Computed values

- bixbyite indium oxide (space group Ia3̄, #206), Mo_In-N_O pair, charge +2, C1 symmetry, local vibrational mode: the 3rd highest of 4 found about its light atoms, mostly of atoms other than the defect's N, in a phonon gap: HSE06 at r²SCAN's lattice (remark: its lab check passed, but had no case like this) wave number within the harmonic approximation 280 cm⁻¹